Simulation summary

r2SCAN+rVV10 run on α-cristobalite SiO2(101) slab bearing 4.9 single silanols (≡Si-OH) per square nanometer of surface, band of the O-H stretch of weakly hydrogen-bonded OH bonded to Si (the lower in wavenumber of 2 such; 2 modes per cell) at the reacting site before the step O-H* + HfBr4 → O-HfBr3* + HBr, supercell cross-section 1.6 nm² finished: average length of the bonds undergoing the stretching vibration = 0.968 Å, bond-parallel Cartesian force constant k_∥ between the two bonded atoms = 47.1 eV/Å², H-bond contact distance between H and O = 2.30 Å